Calculated properties

Sc at the bcc Mo Σ19 (116)[11̄0] symmetric tilt boundary, one solute atom per 0.61 nm²
functional: DFT-r2SCAN
remark: not checked against measurements
free-surface segregation energy from a substitutional site in bulk Mo (negative if bound) (solute left where the cleavage finds it): -0.87 eV

Pt at the coincidence interface of Mo(110) with bcc Ta(110), one solute atom per 0.63 nm², matched at 9:8 surface cells, rotated by 19.5°, Ta strained by 1.1% and 1.1%
functional: DFT-r2SCAN
remark: not checked against measurements; an idealized interface, with no sites tried inside the Ta; an atom of the conductor has entered the other material
free-surface segregation energy from a substitutional site in bulk Mo (negative if bound) (solute on the Ta fracture surface): -2.98 eV